Within r²SCAN, trigonal SrOs2O6 (P-31m) (biaxially strained by +1.5% in the (0001) plane) is found to have a lattice strain Δd/d_0 of the (0001) planes of -2.083 %. Within r²SCAN+D3(BJ), W3MoS3Se5 (P3m1) (-2% biaxial strain in the (0001) plane) is found to have a lattice strain Δd/d_0 of the (0001) planes of 0.806 %. rhombohedral BaIr2Cu (R3m) (biaxially strained by -2.4% in the (0001) plane) was studied in r²SCAN, where its lattice strain Δd/d_0 of the (0001) planes equals 1.003 %. TiSnPtSe6 (P3m1) (+1.2% biaxial strain in the (0001) plane) was studied in r²SCAN+D3(BJ), where its lattice strain Δd/d_0 of the (0001) planes equals -1.381 %. Within r²SCAN, trigonal Al2BP2As (P3m1) (biaxially strained by -0.5% in the (0001) plane) is found to have a lattice strain Δd/d_0 of the (0001) planes of 0.213 %. 1T-germanium diiodide (biaxially strained by -0.75% in the (0001) plane) was studied in r²SCAN+rVV10, where its lattice strain Δd/d_0 of the (0001) planes equals 0.545 %. Within r²SCAN, GaAl3N4 (R-3m) (-1% biaxial strain in the (0001) plane) is found to have a lattice strain Δd/d_0 of the (0001) planes of 0.199 %. trigonal Zr3S2Se4 (P-3m1) (biaxially strained by -2% in the (0001) plane) was studied in r²SCAN+D3(BJ), where its lattice strain Δd/d_0 of the (0001) planes equals 0.861 %.